Calculations on the reaction O-AlBr2* + NH3 → O-AlBr(NH2)* + HBr (co-reactant's ligand exchange; following O-H* + AlBr3 → O-AlBr2* + HBr; the grafted Al is bonded to one O and one OH of the surface) on α-cristobalite SiO₂(101) at a hydroxyl coverage of 4.9 nm⁻² (one OH per silanol Si) (periodic cell with a 1.63 nm² cross section) with rev-vdW-DF2//r2SCAN+rVV10 (remark: not checked against measurements; includes a rearrangement of the surface) yield an energy change on reactant adsorption (adsorbed minus separated) of -1.15 eV.
With RPBE//r2SCAN+rVV10, we obtain for the etch step (*Si)3Si(CH3) + H2O(g) → (*Si)2Si(CH3)(OH) + *SiH (H2O breaking the Si-Si back bond) on Si(111) with a monolayer of H (one on each outermost Si atom) (periodic slab with a lateral area of 1.15 nm²) (remark: not checked against measurements) an energy change on adsorption of the intact reactant (negative if bound) of 0.03 eV and a reaction energy from separated reactants to product of 0.86 eV.
With r2SCAN+rVV10, we obtain for the etch step (*N)SiCl3 + HCl(g) → *NH + SiCl4(g) (HCl breaking the last Si-N back bond; once the site has reacted with 2 HCl) on β-Si₃N₄(0001) (Cl: 6.0 nm⁻², NH: 6.0 nm⁻²) (periodic slab with a lateral area of 1.50 nm²) (remark: not checked against measurements; includes the strain of a crowded layer) an energy change on adsorption of the intact reactant (negative if bound) of -0.16 eV, a net energy change from isolated reactants to isolated products of -1.07 eV, a ΔE (separated reactants → adsorbed products) of -1.51 eV and a desorption energy of the gas-phase product of 0.44 eV.
Calculations on the reaction NH3(g) + Cl* → NH2* + HCl(g) (exchange with a surface group; the molecule's H atom bonds to the surface group's Cl atom, and the rest of the molecule stays on the surface) at a surface In atom on otherwise adsorbate-free InN(112̄0) surface (neighbouring N atom carrying H, lateral cell area 1.40 nm²) with RPBE//r2SCAN+rVV10 (remark: not checked against measurements; the reference surface relaxed to a lower form; the surface rearranged as it relaxed) yield an energy of adsorption before reaction, with negative values for bound states of -1.10 eV and an E(separated products) − E(separated reactants) of 1.32 eV.